Computed values

formula	space group	system	method	result	observed
Nb5SnGe2	Fmmm, #69	-	r2SCAN meta-GGA	length of lattice vector a 9.643 Å; unit-cell parameter b 9.643 Å; cell length c 12.16 Å	-
Hf2S3Se	Pm	sheet, 1 layer	r2SCAN+D3(BJ)	ionization energy 6.36 eV	-
Sc2FeRh5B2	P4/mbm, #127	-	DFT (PBEsol)	length of lattice vector a 9.174 Å; cell length c 3.049 Å	a = 9.284, c = 3.059 Å (298 K)
Ti8Al3	C2/m	Zn substituting for Al (next to 12 Ti), 1 in 9	DFT (PBEsol)	substitution energy E_sub 0.48 eV	-